Calculated properties

At the PBEsol + a wind-force scattering model level, the vacancy-mediated jump of one Hf solute atom into an adjacent vacant Ir site in cubic iridium [Fm-3m] (jump vector (0, 0.5, 0.5) in fractional coordinates, jump length 2.72 Å) (remark: the same calculation in r2SCAN missed its lab check; its sign is often wrong in transition metals) shows a K (= Z*w·ρ, j ∥ jump direction, negative along the electron flow) of 82 μΩ cm. According to r²SCAN + a wind-force scattering model, a single Al self-diffusion hop by the vacancy mechanism in orthorhombic Ni5Al3 [Cmmm] (Al(4j) → equivalent Al site, jump distance 3.31 Å, fractional displacement (0.5, 0.06, 0), cell with a < b) (remark: this method missed its lab check; its sign is often wrong in transition metals) has a K (= Z*w·ρ, j ∥ jump direction, negative along the electron flow) of 74 μΩ cm.